First-principles data

crystal  space group  measured  functional  remark  result
delafossite PtCoO₂  -  -  DFT (PBE)  doubtful: it includes the strain energy of another functional's geometry  formation enthalpy -0.85 eV/atom
BAlN₂  R3̄m  -  DFT (LDA)  -  electron effective mass m* 0.45 m₀
NbMoRhAl  P4mm  -  DFT (r2SCAN)  -  calculated density 8.582 g/cm^3; average distance from each atom to its closest neighbor 2.680 Å; unit-cell parameter a 3.179 Å; c lattice constant 6.103 Å; ⟨dNN⟩ (Mo site, 13-fold coordination) 2.869 Å
rocksalt KF  -  bulk modulus 30.5 GPa (rocksalt, 293 K)  DFT (PBEsol)  -  bulk modulus B0 34 GPa